AuCu3-type NdPt3 was studied in r2SCAN meta-GGA, where its mean Bader charge (Nd) equals 1.66 e and its mean Bader charge (Pt) equals -0.55 e.
K8I3Cl4 (C2/m) was studied in r2SCAN+rVV10, where its mean Bader charge (K) equals 0.82 e, its mean Bader charge (I) equals -0.83 e and its mean Bader charge (Cl) equals -0.89 e.
Within r2SCAN meta-GGA, Y2TaRu5Si2 (P4/mbm) is found to have a reflectance (450 nm) of 49 %, a reflectance (550 nm) of 50 %, a reflectance (633 nm) of 47 % and a reflectance (650 nm) of 46 %.
Within r2SCAN+rVV10, Pb5AuCl12 (C2/m) is found to have a mean Bader charge (Pb) of 1.33 e, a mean Bader charge (Au) of 0.73 e and a mean Bader charge (Cl) of -0.62 e.
monoclinic Sc4Ni2Sn5 (P2/m) was studied in r2SCAN meta-GGA, where its permittivity at 633 nm (ε1) equals -4.7 and its permittivity at 633 nm (ε2) equals 25.
Within r2SCAN meta-GGA, orthorhombic Sr3Pt2Sn3 (Cmcm) is found to have a resistivity times mean free path along worst axis of 39.3 ×10⁻¹⁶ Ω m².
orthorhombic LaScZn3 (Cmcm) was studied in r2SCAN meta-GGA, where its plasma frequency equals 3.30 eV, its rms Fermi velocity equals 3.43 ×10⁵ m/s, its resistivity times mean free path equals 17.3 ×10⁻¹⁶ Ω m², its lowest plasma frequency equals 2.49 eV, its highest plasma frequency equals 4.47 eV and its resistivity times mean free path along best axis equals 10.1 ×10⁻¹⁶ Ω m².
tetragonal CaBe2Ge2 (P4/nmm) was studied in r2SCAN meta-GGA, where its resistivity times mean free path along worst axis equals 127 ×10⁻¹⁶ Ω m².
Within r2SCAN meta-GGA, Y3AuZn (Cmcm) is found to have a mean Bader charge (Y) of 1.24 e, a mean Bader charge (Au) of -2.20 e and a mean Bader charge (Zn) of -1.38 e.
cubic Ca3Pb (Pm-3m) was studied in r2SCAN meta-GGA, where its reflectance (450 nm) equals 55 %, its reflectance (550 nm) equals 58 %, its reflectance (633 nm) equals 54 % and its reflectance (650 nm) equals 53 %.
Within r2SCAN+rVV10, tetragonal BaAg2Te2 (I4/mmm) is found to have an energy of formation of -0.89 eV/atom.
rhombohedral Y2CuZn16 (R3m) was studied in r2SCAN meta-GGA, where its electrons per atom (filled shells, Y 4d) equals 3.0, its band centre from the Fermi level (filled shells, Y 4d) equals -2.07 eV, its electrons per atom (filled shells, Cu 3d) equals 9.8, its band centre from the Fermi level (filled shells, Cu 3d) equals -3.09 eV, its electrons per atom (filled shells, Zn 3d) equals 10 and its band centre from the Fermi level (filled shells, Zn 3d) equals -7.74 eV.
Within r2SCAN meta-GGA, AgCuV2O6 (C2/c) is found to have a mean electron mass of 2.60 m_e.
Within HSE06 hybrid DFT, tetragonal La4ScSb5 (I4/mmm) is found to have a theoretical band gap with spin-orbit coupling of 0.00 eV.
Zr2Zn3Sn (Fmmm) was studied in r2SCAN meta-GGA, where its reflectance (450 nm) equals 43 %, its reflectance (550 nm) equals 46 %, its reflectance (633 nm) equals 50 % and its reflectance (650 nm) equals 50 %.
Within r2SCAN meta-GGA, trigonal YbSnTeO6 (P312) is found to have a volume of 13.4 Å³/atom.
Within r2SCAN meta-GGA, Ni2ZnGe (P4/mmm) is found to have a states at the Fermi level per eV per atom of its element (Ni 3d) of 0.51, a states at the Fermi level per eV per atom of its element (Zn 3d) of 0.010, a states at the Fermi level per eV per atom of its element (Ge 4s) of 0.060 and a states at the Fermi level per eV per atom of its element (Ge 4p) of 0.35.
Within r2SCAN+U, RbMnAs2O7 (P-1) is found to have a distance to the next valence band of its spin of 0.77 eV.
orthorhombic Ni2Pd2Cu (Cmmm) was studied in r2SCAN meta-GGA, where its log moment slope with log volume equals 0.62 and its hydrostatic bulk modulus equals 182 GPa.
tetragonal Cs2PaOBr5 (I4mm) was studied in r2SCAN+rVV10, where its volume equals 35.7 Å³/atom.
monoclinic CaCuCrSe3 (P2_1/m) was studied in r2SCAN meta-GGA, where its mean electron mass equals 1.40 m_e.
Within r2SCAN meta-GGA, tetragonal Ca2Au3ZnSi4 (P-4m2) is found to have a reflectance (450 nm) of 48 %, a reflectance (550 nm) of 44 %, a reflectance (633 nm) of 44 % and a reflectance (650 nm) of 43 %.
rhombohedral Mg7SBr12 (R-3) was studied in r2SCAN+rVV10, where its mean Bader charge (Mg) equals 1.71 e, its mean Bader charge (S) equals -1.71 e and its mean Bader charge (Br) equals -0.86 e.
monoclinic HfSnF6 (P2/c) was studied in r2SCAN+rVV10, where its electrons per atom (filled shells, F 2p) equals 5.6 and its band centre from the valence band top (filled shells, F 2p) equals -4.04 eV.